* Sn<sub>2</sub>Mg<sub>2</sub>GeO<sub>8</sub> (space group C2/m, No. 12): MACE-MPA-0 (machine-learned potential) (remark: without LO-TO splitting) top zone-centre optical mode 692 1/cm